Calculated properties

TaSi2C3 [No. 36], (010) face, 8.5 Å film / r²SCAN / nearest-neighbor distance averaged over all atoms: 1.866 angstrom / geometric slab thickness excluding atomic radii: 6.559 angstrom / shortest interatomic distance: 1.767 angstrom
AlAuNb [No. 187] / HSE12s / DOS within ~0.2 eV of EF: 0.497 states/eV per atom / average band velocity magnitude at EF: 3.145 10⁵ m/s
Rh4ScY3Te4 [No. 215] / GW (G0W0@HSE06) / computed electronic band gap: 0.84 eV
ordered Hg0.25Zn0.75S [No. 156], (11-20) face, 9.6 Å film / HSE / EA: 3.82 eV
Co2Ca2BC [No. 74] / r²SCAN / average distance d_avg from B to the 4 nearest atoms: 1.984 angstrom
In8Al4P6SbAs5 [Cm] / HSE / computed electronic band gap: 0.70 eV
LaPtRhGe2 [P4/nmm], (100) surface, 4.3 Å film / r²SCAN (remark: doubtful) / DOS within ~0.2 eV of EF: 0.702 states/eV per atom
Ba3Li2ZnCd3Ga6 [C2] / r2SCAN+D4 (remark: doubtful: it includes the strain energy of another functional's geometry) / ΔHf: -0.33 eV/atom
hcp nickel [No. 194], substitutional Cu dopant, 1 in 36 / GGA-PBEsol / DOS within ~0.4 eV of EF: 1.603 states/eV per atom / spin polarization around the Fermi energy: -70.43 % / net spin magnetization integrated over the cell: 22.42 Bohr magnetons / max. atomic spin moment ms: 0.681 Bohr magnetons
ruthenium metal (Ru) [No. 166], (0001) face, 4.3 Å film / OFR2 / DOS within ~0.2 eV of EF: 1.367 states/eV per atom
Sn3Sb2Se6 [P-31m] / r²SCAN / DOS within ~0.4 eV of EF: 0.139 states/eV per atom
PdYCa2Sr [No. 10], Pt on the Pd site, 1 in 6 / r²SCAN / a: 5.479 angstrom / lattice parameter b: 5.777 angstrom / lattice parameter c: 5.788 angstrom / average bond length at the dopant site (6 nearest neighbors): 2.821 angstrom / volumetric strain based on volume per atom: -0.161 %
Au6Ag2Zn3 [C2/m], (001) surface, 10.3 Å film / HSE03 / computed electronic band gap: 0.00 eV
UAsS [No. 139], neutral S vacancy, 30-atom cell / r²SCAN (remark: doubtful) / net spin magnetization integrated over the cell: 27.77 Bohr magnetons
Zn4AgAuCu [No. 10] / WC / computed electronic band gap: 0.00 eV
Ag5Se [No. 189], (10-10) face, 4.4 Å film / HSE / DOS within ~0.2 eV of EF: 0.338 states/eV per atom
europium hydride bromide (EuHBr) [No. 129], (100) face, 10.1 Å film / SevenNet-0 (machine-learned potential) / surface energy γ: 0.40 J m-2
ordered W0.5Mo0.5Te2, freestanding sheet / GGA-PBEsol / EA: 3.66 eV
Sr4PbO5 [I4], neutral Sr-on-Pb antisite, 40-atom cell / HSE / average outward breathing displacement of the defect's nearest neighbours: 0.337 angstrom / maximum host-atom displacement Δr_max: 0.425 angstrom
ZrIrAs [P-62m] / PET-MAD-S 1.6 (machine-learned potential) / second-order elastic constant C44: 64.67 GPa / VRH Poisson's ratio: 0.338 / longitudinal wave velocity of the polycrystalline aggregate: 4.589 km s⁻¹ / polycrystalline shear wave velocity: 2.272 km s⁻¹ / Debye characteristic temperature from elastic data: 297.6 K
MoSCl3 [No. 2], Se on the Cl site (site 2 of 3), 1 in 24 / r2SCAN+D3(BJ) / substitution energy E_sub: 1.31 eV
La3Pd [Pnma], (100) surface, 3.6 Å film / SevenNet-l3i5 (machine-learned potential) / surface energy γ: 0.66 J m-2
TaZn3 [P63/mmc] / PET-MAD-S 1.6 (machine-learned potential) / lowest zone-center optical phonon frequency (negative if imaginary): 51.16 cm^-1
La5Ag4Sn [P4/mmm] / r2SCAN+SOC (remark: doubtful: it includes the strain energy of another functional's geometry) / ΔHf: -0.37 eV/atom
CuPt2Hf, thin film exposing the (100) face, about 8 Å thick ({110} on the underlying tetragonal axes) / HSE / computed electronic band gap: 0.00 eV
ordered Ga0.8Al0.2As0.8Sb0.2 [No. 160], (11-20) face, 8.1 Å film / optPBE-vdW / computed direct band gap: 1.139 eV
Bi2Sr4O [No. 107], (100) face, 12.4 Å film / vdW-DF3-opt2 / vacuum work function: 3.21 eV
ZrIrGa2 [Cmcm] / PET-OMAD-S (machine-learned potential) / atomic volume: 16.3 Å³/atom
sulphur (S) [No. 15] / SevenNet-0+D3(BJ) (machine-learned potential) / compression modulus: 11 GPa; vs measured: S (Fddd): bulk modulus 7.61 GPa (298 K)
ordered Zr0.5Ti1.5Ge [No. 42] / PET-OMAD-S (machine-learned potential) / atomic volume: 16.8 Å³/atom
ZrTiFe2 [P4/mmm], neutral Zr vacancy, 32-atom cell, from the pure elements / HSE (remark: doubtful: it includes the strain energy of another functional's geometry) / formation energy E_f: 3.51 eV
PdIr8 [No. 139], (001) face, 3.8 Å film / GGA-PBEsol / surface energy γ: 3.10 J m-2